transition-state theory on rev-vdW-DF2//r²SCAN+rVV10 run on clean (0001) surface of ruthenium, reaction RuCpEt(CO)2 → Ru(C5H5)Et(CO)* + CO* (RuCpEt(CO)2 = dicarbonyl(cyclopentadienyl)(ethyl)ruthenium) at a full inhibitor layer of bis(dimethylamino)dimethylsilane (bound by SiMe2(NMe2)2 → SiC6H17N2* + ½ H2; 1.9 per nm²), less one molecule per cell,, 1.57 nm² slab cell, gas phase at 10 Pa (remark: not checked against measurements; an unconfirmed saddle; with estimated vibrations) finished: kB T² d ln k/dT for the reaction from the adsorbed state at 250 °C = 0.07 eV, lg(k/s⁻¹) for the reaction starting from the adsorbed state, 250 °C = 12.4, base-10 logarithm of the reverse rate coefficient in s⁻¹ at 250 °C = 4.6, log10 of the reaction probability at 250 °C = 0.0
transition-state theory on HSE06-D3(BJ)//r²SCAN+rVV10 run on amorphous SiO2 with 4.1 OH per nm², carrying the product of O-H* + Ru(dmpd)2 → O-Ru(dmpd)* + Hdmpd, reaction Ru(dmpd)* + H2 → RuH* + Hdmpd, 1.45 nm² cell, gas at 10 Pa (remark: not checked against measurements; a spin crossing wasn't calculated; one patch of a glass that a learned potential made; the precursor's own reaction is doubtful; the slab has a lower form) finished: kB T² d ln k/dT for the reaction from the adsorbed state at 250 °C = 0.37 eV, lg(k/s⁻¹) for the reaction starting from the adsorbed state, 250 °C = 9.6, base-10 logarithm of the reverse rate coefficient in s⁻¹ at 250 °C = 11.9, log10 of forward reaction events per site per second at 250 °C, disregarding the reverse reaction = 3.9
transition-state theory on r²SCAN+rVV10 run on non-crystalline Si₃N₄ with 4.3 surface NH₂ and 4.3 surface NH per square nanometer, reaction N-H* + MoCl5 → N-MoCl4* + HCl at a full inhibitor layer of HCOOH (bound by HCOOH + NH2* → CHO2* + NH3; 4.3 per nm²), less one molecule per cell,, 1.16 nm² slab cell, gas phase at 10 Pa (remark: not checked against measurements; its edge-sharing tetrahedra may be unusually reactive; one patch of a glass that a learned potential made; the slab has a lower form; with estimated vibrations) finished: kB T² d ln k/dT for the reaction from the adsorbed state at 400 °C = 1.35 eV, log10 of the frequency factor for reaction of the adsorbed molecule in s⁻¹ at 400 °C = 13.2, lg(k/s⁻¹) for the reaction starting from the adsorbed state, 400 °C = 3.1, base-10 logarithm of the reverse rate coefficient in s⁻¹ at 400 °C = 4.6, log10 of the reaction probability at 400 °C = -4.9
transition-state theory on rev-vdW-DF2//r²SCAN+rVV10 run on clean (110) surface of tungsten, reaction HfCp(NMe2)3 → C11H22HfN3* + H* (by C-H scission; HfCp(NMe2)3 = (cyclopentadienyl)tris(dimethylamido)hafnium) at a full inhibitor layer of iodoethane (bound by EtI → C2H4* + I* + ½ H2; 2.7 per nm²), 1.48 nm² slab cell, gas phase at 10 Pa (remark: not checked against measurements; an unconfirmed saddle; the inhibitors move aside, over an unknown barrier; with estimated vibrations) finished: kB T² d ln k/dT for the reaction from the adsorbed state at 250 °C = 0.64 eV, lg(k/s⁻¹) for the reaction starting from the adsorbed state, 250 °C = 2.0, log10 of the reaction probability at 250 °C = -11.9
transition-state theory on rev-vdW-DF2//r²SCAN+rVV10 run on clean (111) surface of copper, reaction Ru(EtCp)2 → C14H17Ru* + H* (by C-H scission; Ru(EtCp)2 = bis(ethylcyclopentadienyl)ruthenium) at a full inhibitor layer of methanethiol (bound by MeSH → CH3S* + ½ H2; 6.1 per nm²), less one molecule per cell,, 1.48 nm² slab cell, gas phase at 10 Pa (remark: not checked against measurements; an unconfirmed saddle; the inhibitors move aside, over an unknown barrier; with estimated vibrations) finished: kB T² d ln k/dT for the reaction from the adsorbed state at 250 °C = 1.75 eV, lg(k/s⁻¹) for the reaction starting from the adsorbed state, 250 °C = -3.0, base-10 logarithm of the reverse rate coefficient in s⁻¹ at 250 °C = 7.0, log10 of the reaction probability at 250 °C = -15.3
transition-state theory on r²SCAN+rVV10 run on amorphous HfO2 with 6.7 OH per nm², reaction [C6H6N]* + HfI4 → I* + [C6H6N]HfI3 at a full inhibitor layer of aniline (bound by aniline + OH* → C6H6N* + H2O; 4.2 per nm²), less one molecule per cell,, 1.19 nm² cell, gas at 10 Pa (remark: not checked against measurements; from a constrained structure, not a true saddle; one patch of a glass that a learned potential made; the constraint may raise the top; with estimated vibrations) finished: kB T² d ln k/dT for the reaction from the adsorbed state at 250 °C = 0.77 eV, log10 of the frequency factor for reaction of the adsorbed molecule in s⁻¹ at 250 °C = 12.2, lg(k/s⁻¹) for the reaction starting from the adsorbed state, 250 °C = 4.8, log10 of the reaction probability at 250 °C = -7.4
transition-state theory on HSE06-D3(BJ)//r²SCAN+rVV10 run on a-Al₂O₃ (7.2 OH/nm²), reaction Mo(C6H6)2 → Mo(C6H6)* + C6H6 at a full inhibitor layer of acetic acid (bound by AcOH + OH* → C2H3O2* + H2O; 5.4 per nm²), less one molecule per cell,, 1.11 nm² slab cell, gas phase at 10 Pa (remark: not checked against measurements; a lower path may exist; an unconfirmed saddle; one patch of a glass that a learned potential made; the reference layer relaxed to a lower form; the slab has a lower form; with estimated vibrations) finished: kB T² d ln k/dT for the reaction from the adsorbed state at 250 °C = 1.82 eV, lg(k/s⁻¹) for the reaction starting from the adsorbed state, 250 °C = -5.8
transition-state theory on optB88-vdW//r²SCAN+rVV10 run on clean (110) surface of molybdenum, reaction Mo(NtBu)2(NMe2)2 → Mo(NtBu)2(NMe2)* + NMe2* (Mo(NtBu)2(NMe2)2 = bis(tert-butylimido)bis(dimethylamido)molybdenum) at a full inhibitor layer of 3-hexyne (bound by hexyne → C6H9* + ½ H2; 3.3 per nm²), 1.54 nm² slab cell, gas phase at 10 Pa (remark: not checked against measurements; from a constrained structure, not a true saddle; its electronic state is in doubt; with estimated vibrations) finished: kB T² d ln k/dT for the reaction from the adsorbed state at 250 °C = 3.70 eV, lg(k/s⁻¹) for the reaction starting from the adsorbed state, 250 °C = -27.1
transition-state theory on r²SCAN+rVV10 run on amorphous WO₃ with 4.1 OH/nm² (model of the native oxide on W), reaction Mo(CO)6 → Mo(CO)5* + CO, 1.46 nm² slab cell, gas phase at 10 Pa (remark: this method missed its lab check on sticking probabilities; an approximate top, which may be no true saddle; one patch of a glass that a learned potential made) finished: kB T² d ln k/dT for the reaction from the adsorbed state at 250 °C = 1.20 eV, log10 of the frequency factor for reaction of the adsorbed molecule in s⁻¹ at 250 °C = 13.1, lg(k/s⁻¹) for the reaction starting from the adsorbed state, 250 °C = 1.5, base-10 logarithm of the reverse rate coefficient in s⁻¹ at 250 °C = 8.9, log10 of the reaction probability at 250 °C = -10.3
transition-state theory on optB88-vdW//r²SCAN+rVV10 run on bare TiN(100), reaction [C6H5S]* + Ru(EtCp)2 → EtCp* + [C6H5S]Ru(EtCp) (Ru(EtCp)2 = bis(ethylcyclopentadienyl)ruthenium) at a full inhibitor layer of benzenethiol (bound by PhSH → C6H5S* + ½ H2; 2.8 per nm²), 1.78 nm² cell, gas at 10 Pa (remark: not checked against measurements; from a constrained structure, not a true saddle; the constraint may raise the top; the products lie above the transition state; with estimated vibrations) finished: kB T² d ln k/dT for the reaction from the adsorbed state at 250 °C = 2.57 eV, lg(k/s⁻¹) for the reaction starting from the adsorbed state, 250 °C = -11.2, log10 of the reaction probability at 250 °C = -25.7
transition-state theory on r²SCAN+rVV10 run on hydroxylated monoclinic ZrO2(-111), with 4.5 bridging OH per nm², reaction O-H* + Mo(NMe2)4 → O-Mo(NMe2)3* + HNMe2 (Mo(NMe2)4 = tetrakis(dimethylamido)molybdenum), 1.33 nm² cell, gas at 10 Pa (remark: this method missed its lab check on sticking probabilities; a lower path may exist; includes a rearrangement of the surface; its electronic state is in doubt) finished: kB T² d ln k/dT for the reaction from the adsorbed state at 250 °C = 0.59 eV, log10 of the frequency factor for reaction of the adsorbed molecule in s⁻¹ at 250 °C = 12.4, lg(k/s⁻¹) for the reaction starting from the adsorbed state, 250 °C = 6.7